{"formula": "Ti2InGa", "sg": "P4/mmm, no. 123", "xc": "r2SCAN", "interband ε2 (3 eV)": 13, "interband ε2 (5 eV)": 16}
{"formula": "YbZnIn", "sg": "P63/mmc, no. 194", "xc": "r2SCAN", "interband ε2 (0.5 eV)": 96, "interband ε2 (0.75 eV)": 43, "interband ε2 (1 eV)": 18, "interband ε2 (1.25 eV)": 20, "interband ε2 (1.5 eV)": 22, "interband ε2 (2 eV)": 15}
{"formula": "Pd5Pt2Cu4", "sg": "C2/m", "xc": "r2SCAN", "interband ε2 (3 eV)": 11, "interband ε2 (5 eV)": 5.3}
{"formula": "V5CP2", "sg": "Pbam, no. 55", "xc": "r2SCAN", "interband ε2 (3 eV)": 15, "interband ε2 (5 eV)": 11}
{"formula": "BaCa2Au4", "sg": "Immm, no. 71", "xc": "r2SCAN", "interband ε2 (3 eV)": 6.4, "interband ε2 (5 eV)": 5.2}
{"formula": "Sc3MgZr4", "sg": "P-1", "xc": "r2SCAN", "interband ε2 (3 eV)": 13, "interband ε2 (5 eV)": 6.3}
{"formula": "Hf2SnSb3", "sg": "P-4m2, no. 115", "xc": "r2SCAN", "interband ε2 (0.5 eV)": 36, "interband ε2 (0.75 eV)": 27, "interband ε2 (1 eV)": 23, "interband ε2 (1.25 eV)": 15, "interband ε2 (1.5 eV)": 16, "interband ε2 (2 eV)": 21}
{"formula": "CaAu4In", "sg": "Cmcm, no. 63", "xc": "r2SCAN", "interband ε2 (3 eV)": 7.0, "interband ε2 (5 eV)": 4.6}
{"formula": "MoBe12", "sg": "I4/mmm, no. 139", "xc": "r2SCAN", "interband ε2 (3 eV)": 15, "interband ε2 (5 eV)": 12}
{"formula": "Ta4RhSi", "sg": "P4/mcc, no. 124", "xc": "r2SCAN", "interband ε2 (3 eV)": 19, "interband ε2 (5 eV)": 13}
{"formula": "Zr2NiSiP", "sg": "P63/mmc", "xc": "r2SCAN", "interband ε2 (0.5 eV)": 31, "interband ε2 (0.75 eV)": 32, "interband ε2 (1 eV)": 14, "interband ε2 (1.25 eV)": 20, "interband ε2 (1.5 eV)": 21, "interband ε2 (2 eV)": 16}
{"formula": "TiPt12In3", "sg": "P4/mmm, no. 123", "xc": "r2SCAN", "interband ε2 (3 eV)": 19, "interband ε2 (5 eV)": 6.6}
{"formula": "Sc4InC2Sb", "sg": "P-6m2", "xc": "r2SCAN", "interband ε2 (0.5 eV)": 18, "interband ε2 (0.75 eV)": 35, "interband ε2 (1 eV)": 31, "interband ε2 (1.25 eV)": 19, "interband ε2 (1.5 eV)": 15, "interband ε2 (2 eV)": 12}
{"formula": "CsCl-type NiSi", "xc": "r2SCAN", "interband ε2 (3 eV)": 10, "interband ε2 (5 eV)": 6.8}
{"formula": "In2AlSe4", "sg": "I-42m", "xc": "r²SCAN+rVV10", "interband ε2 (0.5 eV)": 1.7, "interband ε2 (0.75 eV)": 1.3, "interband ε2 (1 eV)": 1.3, "interband ε2 (1.25 eV)": 0.86, "interband ε2 (1.5 eV)": 0.47, "interband ε2 (2 eV)": 1.4}
{"formula": "Sc3Zn2Sn", "sg": "Cmmm", "xc": "r2SCAN", "interband ε2 (3 eV)": 14, "interband ε2 (5 eV)": 7.8}
{"formula": "Ca2CuGa3Ge4", "sg": "P-4m2, no. 115", "xc": "r2SCAN", "interband ε2 (3 eV)": 19, "interband ε2 (5 eV)": 7.0}
{"formula": "MgPdAg", "sg": "P63/mmc, no. 194", "xc": "r2SCAN", "interband ε2 (3 eV)": 8.2, "interband ε2 (5 eV)": 2.6}
{"formula": "SrCa2SnO", "sg": "P4/mmm, no. 123", "xc": "r2SCAN", "interband ε2 (3 eV)": 10, "interband ε2 (5 eV)": 5.5}
{"formula": "Rh4AuAl5", "sg": "P4/mmm, no. 123", "xc": "r2SCAN", "interband ε2 (0.5 eV)": 40, "interband ε2 (0.75 eV)": 32, "interband ε2 (1 eV)": 31, "interband ε2 (1.25 eV)": 28, "interband ε2 (1.5 eV)": 23, "interband ε2 (2 eV)": 13}
{"formula": "TaFe2Zn", "sg": "Fm-3m, no. 225", "xc": "r2SCAN", "interband ε2 (0.5 eV)": 60, "interband ε2 (0.75 eV)": 46, "interband ε2 (1 eV)": 39, "interband ε2 (1.25 eV)": 31, "interband ε2 (1.5 eV)": 22, "interband ε2 (2 eV)": 16}
{"formula": "Sr2CaAl2Ge2", "sg": "Immm, no. 71", "xc": "r2SCAN", "interband ε2 (3 eV)": 13, "interband ε2 (5 eV)": 5.3}
{"formula": "Ca2AuGa3", "sg": "Cm, no. 8", "xc": "r2SCAN", "interband ε2 (3 eV)": 13, "interband ε2 (5 eV)": 5.6}
{"formula": "Ta4Nb3Rh", "sg": "P4/mmm", "xc": "r2SCAN", "interband ε2 (0.5 eV)": 107, "interband ε2 (0.75 eV)": 64, "interband ε2 (1 eV)": 53, "interband ε2 (1.25 eV)": 47, "interband ε2 (1.5 eV)": 33, "interband ε2 (2 eV)": 19}